Calculated properties

MgMn₃Te₄ in Fdd2, #43 by r2SCAN+rVV10 -> density 5.89 g/cm³, energy above competing phases 20 meV/atom, cohesive energy 3.43 eV/atom